DFT results

According to r2SCAN+rVV10, a film of SrMg(100) on Nb(100) has a work of interfacial separation of 2.28 J m⁻², a shortest interatomic distance across the interface of 2.87 angstrom and a contact potential difference Φ(SrMg) − Φ(Nb) of -0.214 eV.
At the r2SCAN+rVV10 with HSE06 band edges level, PtGe2(010)/Pb2ZrTiO6(110) [perovskite (100)] (remark: this method failed a lab check: a barrier's change between two metals on one substrate) shows a p-type Schottky barrier height of 2.89 eV.
At the r2SCAN+rVV10 level, a film of ZrN(100) on Nd2O3(0001) shows a shortest interatomic distance across the interface of 2.10 angstrom and an interface dipole Δ of -0.423 eV.
At the r2SCAN+rVV10 level, Fm-3m Cs2PtCl6(111) on P63mc InN(0001)A shows a work of interfacial separation of 0.774 J m⁻² and a shortest interatomic distance across the interface of 1.73 angstrom.